Calculated properties

Compound & Symmetry & Theory & Compression modulus [GPa] \\
\hline
Au2In2PbSb & R3m & GGA-PBEsol & 69 \\
MgPdZn2 & I4/mmm & PET-MAD-S 1.6 (machine-learned potential) & 92 \\
Mg2 Sc1 Sn1 & P4/mmm & HSE & 60 \\
Fe2 Ga3 Ti3 & P6̄2m & HSE & 155 \\